First-principles data

When S on O's site in MgO [Fm-3m] (net spin 0 μB at charge +4 and 1 μB at charge +3) is calculated with DD-r2SCAN (remark: a lower electronic state was found; one charge is never the lowest (negative U); an unsure charge correction; one vibration describes it poorly; from an extrapolated curve; such barriers missed their lab check, and real ones can be far lower), the classical barrier to electron trapping by the defect in charge state +4, from configuration-coordinate curves is 2.02 eV. When a B interstitial (B_i) in monoclinic HfO2 (spin-polarized, total moment 0 μB at charge state +1 and 1 μB at charge state 0) is calculated with DFT-r2SCAN (remark: one charge is never the lowest (negative U); from an extrapolated curve; such barriers missed their lab check, and real ones can be far lower), the classical barrier to electron trapping by the defect in charge state +1, from configuration-coordinate curves is 0.09 eV and the activation barrier for capture of an electron at charge +1, Marcus model is 0.11 eV. When a Ge-on-N substitution (GeN) in GaN (total spin moment of 0 μB in the +5 charge state and 1 μB in the +4 charge state, with a metastable structure in the +4 charge state) is calculated with DFT-HSE06 (remark: it has rearranged away from the named sites; the same atoms are lower as another defect; one charge is never the lowest (negative U); an unsure charge correction; such barriers missed their lab check, and real ones can be far lower), the classical thermal barrier for hole capture from the 1D configuration-coordinate model, starting charge state +4 is 0.04 eV. When Ru on Zr's site in monoclinic ZrO2 [P21/c] (net spin 1 μB at charge -1 and 0 μB at charge -2) is calculated with DFT-r2SCAN (remark: such barriers missed their lab check, and real ones can be far lower), the classical barrier to electron trapping by the defect in charge state -1, from configuration-coordinate curves is 0.00 eV and the activation barrier for capture of an electron at charge -1, Marcus model is 0.00 eV. When the Mg-H pair (Mg_Si–H_i) in alpha-quartz SiO2 (total spin moment of 0 μB in the +1 charge state and 1 μB in the 0 charge state, with a metastable structure in the 0 charge state) is calculated with DFT-r2SCAN (remark: it has rearranged away from the named sites; one vibration describes it poorly; from an extrapolated curve; such barriers missed their lab check, and real ones can be far lower), the classical barrier to electron trapping by the defect in charge state +1, from configuration-coordinate curves is 0.15 eV. When a Ti interstitial (Ti_i) in 4H-SiC (spin-polarized, total moment 2 μB at charge state +2 and 3 μB at charge state +1) is calculated with HISS (remark: such barriers missed their lab check, and real ones can be far lower), the classical barrier to electron trapping by the defect in charge state +2, from configuration-coordinate curves is 1.00 eV, the activation barrier for capture of an electron at charge +2, Marcus model is 0.77 eV and the classical thermal barrier for hole capture from the 1D configuration-coordinate model, starting charge state +1 is 2.37 eV. When Si on N's site next to a vacancy of N in beta-Si3N4 [P63/m] (on the N site with 3 Si neighbours at a mean 1.73 Å and the N site with 3 Si neighbours at a mean 1.74 Å, net spin 0 μB at charge 0 and 1 μB at charge -1, in a metastable form at charge -1) is calculated with DFT-r2SCAN (remark: one charge is never the lowest (negative U); such barriers missed their lab check, and real ones can be far lower), the classical barrier to electron trapping by the defect in charge state 0, from configuration-coordinate curves is 0.58 eV, the activation barrier for capture of an electron at charge 0, Marcus model is 0.48 eV and the nonradiative hole capture barrier in the Marcus approximation, charge state -1 before capture is 1.89 eV. When a vacancy of O next to interstitial H in wurtzite ZnO [P63mc] (net spin 0 μB at charge +3 and 1 μB at charge +2, in a metastable form at charge +2) is calculated with DD-r2SCAN (remark: one charge is never the lowest (negative U); the pair isn't bound at some charges; from an extrapolated curve; such barriers missed their lab check, and real ones can be far lower), the classical barrier to electron trapping by the defect in charge state +3, from configuration-coordinate curves is 0.00 eV, the activation barrier for capture of an electron at charge +3, Marcus model is 0.00 eV and the nonradiative hole capture barrier in the Marcus approximation, charge state +2 before capture is 0.32 eV. When an oxygen divacancy (VO–VO) in monoclinic Ga2O3 (3-fold Ga-coordinated O site (mean distance 1.91 Å) and 4-fold Ga-coordinated O site (mean distance 2.01 Å), total magnetic moment 1 μB for q = +3 and 0 μB for q = +2, metastable configuration for q = +2) is calculated with DFT-r2SCAN (remark: one charge is never the lowest (negative U); the pair isn't bound at some charges; such barriers missed their lab check, and real ones can be far lower), the classical barrier to electron trapping by the defect in charge state +3, from configuration-coordinate curves is 0.36 eV and the activation barrier for capture of an electron at charge +3, Marcus model is 0.19 eV. We ran DFT-r2SCAN on a Ni-on-Si substitution (NiSi) in zincblende SiGe [F-43m, #216] (ordered alloy, total magnetic moment 2 μB for q = 0 and 1 μB for q = -1) (remark: the same atoms are lower as another defect; the spin is unsure; the carrier changes its orbital on the way; from an extrapolated curve; such barriers missed their lab check, and real ones can be far lower) and found that its classical barrier to electron trapping by the defect in charge state 0, from configuration-coordinate curves is 0.09 eV and its classical thermal barrier for hole capture from the 1D configuration-coordinate model, starting charge state -1 is 0.12 eV. When a Cr-on-Ga substitution (CrGa) in InGaZnO4 [P2/m, #10] (cation-ordered cell, M = 1 μB at charge +2, M = 2 μB at charge +1) is calculated with HISS (remark: such barriers missed their lab check, and real ones can be far lower), the classical barrier to electron trapping by the defect in charge state +2, from configuration-coordinate curves is 1.07 eV, the activation barrier for capture of an electron at charge +2, Marcus model is 1.16 eV, the classical thermal barrier for hole capture from the 1D configuration-coordinate model, starting charge state +1 is 0.10 eV and the nonradiative hole capture barrier in the Marcus approximation, charge state +1 before capture is 0.10 eV. When P on O's site in bixbyite In2O3 [Ia-3] (net spin 1 μB at charge +2 and 0 μB at charge +1) is calculated with DFT-HSE06 (remark: it has rearranged away from the named sites; one charge is never the lowest (negative U); the host also self-traps holes; such barriers missed their lab check, and real ones can be far lower), the classical thermal barrier for hole capture from the 1D configuration-coordinate model, starting charge state +1 is 0.22 eV and the nonradiative hole capture barrier in the Marcus approximation, charge state +1 before capture is 0.15 eV. When interstitial Zr in diamond cubic Si [Fd-3m] (net spin 3 μB at charge +1 and 2 μB at charge 0) is calculated with DD-r2SCAN (remark: the spin is unsure; from an extrapolated curve; such barriers missed their lab check, and real ones can be far lower), the classical barrier to electron trapping by the defect in charge state +1, from configuration-coordinate curves is 0.32 eV. We ran DD-r2SCAN on a substitutional Fe dopant (FeGe) in Ge (total spin moment of 2 μB in the 0 charge state and 3 μB in the -1 charge state, with a metastable structure in the -1 charge state) (remark: the spin is unsure; may be a broken-symmetry spin state; a lower electronic state was found; depends on the cell's size; from an extrapolated curve; such barriers missed their lab check, and real ones can be far lower) and found that its classical barrier to electron trapping by the defect in charge state 0, from configuration-coordinate curves is 1.17 eV. When a Zn-on-La substitution (ZnLa) in hexagonal La2O3 [P-3m1, #164] (spin-polarized, total moment 1 μB at charge state 0 and 0 μB at charge state -1) is calculated with HISS (remark: the same atoms are lower as another defect; such barriers missed their lab check, and real ones can be far lower), the classical barrier to electron trapping by the defect in charge state 0, from configuration-coordinate curves is 2.41 eV and the activation barrier for capture of an electron at charge 0, Marcus model is 2.37 eV. We ran DFT-HSE06 on a vacancy of Ga in CuAu-I ordered InGaAs2 [P-4m2] (net spin 0 μB at charge -1 and 1 μB at charge -2) (remark: the spin is unsure; may be a broken-symmetry spin state; the carrier changes its orbital on the way; such barriers missed their lab check, and real ones can be far lower) and found that its classical barrier to electron trapping by the defect in charge state -1, from configuration-coordinate curves is 0.00 eV. When Si on Al's site in wurtzite AlN [P63mc] (net spin 1 μB at charge 0 and 0 μB at charge -1) is calculated with DFT-r2SCAN (remark: one charge is never the lowest (negative U); such barriers missed their lab check, and real ones can be far lower), the classical barrier to electron trapping by the defect in charge state 0, from configuration-coordinate curves is 0.42 eV.